With PBEsol, we obtain for the (11-20) surface of GaAl2BP4 in P3m1 (7.4 Å film) a valence band maximum below the vacuum level of 5.41 eV.